Computed values

Formula & Space group & System & Method & Result \\
\hline
tetragonal CdHf & P4/nmm & - & PBEsol & density of electronic states g(E) within roughly 0.2 eV on either side of the Fermi level 0.584 states/eV per atom; direction-averaged Drude plasma frequency 4.716 eV; in-plane Drude plasma frequency 4.951 eV; ħω_p,c 4.206 eV; ⟨ρλ⟩ (orientational average) 13.85 10⁻¹⁶ Ω m²; ρλ figure of merit for basal-plane transport 12.47 10⁻¹⁶ Ω m² \\
tetragonal Ir2NbRh & P4/mmm & - & LDA & density of electronic states g(E) within roughly 0.2 eV on either side of the Fermi level 0.438 states/eV per atom; mean carrier speed at the Fermi energy 5.987 10⁵ m/s; direction-averaged Drude plasma frequency 5.624 eV; in-plane Drude plasma frequency 5.734 eV; ħω_p,c 5.397 eV; ⟨ρλ⟩ (orientational average) 10.94 10⁻¹⁶ Ω m² \\
tetragonal LiPdZr4 & P4/mmm & - & LDA (VWN)+SOC & density of electronic states g(E) within roughly 0.2 eV on either side of the Fermi level 0.589 states/eV per atom \\
Ca2N2H & C2/c & on the lattice of Ba2N2H & LDA & density of electronic states g(E) within roughly 0.2 eV on either side of the Fermi level 0.620 states/eV per atom \\
hexagonal NiRu2 & P-62m & - & r²SCAN+rVV10 & density of electronic states g(E) within roughly 0.2 eV on either side of the Fermi level 1.111 states/eV per atom \\
trigonal Ga3InPSb3 & P3m1 & -1% uniaxial strain along [1-100] & mBEEF & density of electronic states g(E) within roughly 0.2 eV on either side of the Fermi level 0.066 states/eV per atom \\
LiMgLaPd2 & I-4m2 & +1.6% uniaxial strain along [100] & PBEsol & density of electronic states g(E) within roughly 0.2 eV on either side of the Fermi level 0.484 states/eV per atom; E(ε) − E(0) 0.911 meV per atom; tension-positive uniaxial stress 0.954 GPa \\
rhombohedral AgAl4CaGe2 & R-3m & - & r²SCAN-L & density of electronic states g(E) within roughly 0.2 eV on either side of the Fermi level 0.172 states/eV per atom \\
tetragonal Ni2Si2Zr & I4/mmm & on the lattice of TaNi2Si2 & PBEsol & density of electronic states g(E) within roughly 0.2 eV on either side of the Fermi level 0.720 states/eV per atom \\
HfMoS3Te & P3m1 & at 3 GPa & HSE06+D3(BJ) & density of electronic states g(E) within roughly 0.2 eV on either side of the Fermi level 0.513 states/eV per atom \\
cubic AlLiRh2 & Fm-3m & - & PBEsol+SOC & density of electronic states g(E) within roughly 0.2 eV on either side of the Fermi level 0.729 states/eV per atom; mean carrier speed at the Fermi energy 5.254 10⁵ m/s \\
Hf2VTiN4 & Pmm2 & on the lattice of Hf2ZrTiN4 & optB86b-vdW & density of electronic states g(E) within roughly 0.2 eV on either side of the Fermi level 0.480 states/eV per atom; electron spin polarization in an energy window around E_F 15.54 %; highest spin moment of any atom 1.224 Bohr magnetons \\